Simulation summary

| compound | case | theory | remark | average reaction energy from zero to this coverage [eV] |
|---|---|---|---|---|
| La2O3 (0001) facet (hexagonal phase, hydroxylated with OH, rearranged) with F in place of OH at an areal density of 0.8 nm⁻² | reaction OH(surface) + 1/2 F2(g) → F(surface) + 1/2 O2(g) + 1/2 H2(g), 1.20 nm² slab cell | RPBE//r2SCAN+rVV10 | not checked against measurements | -1.32 |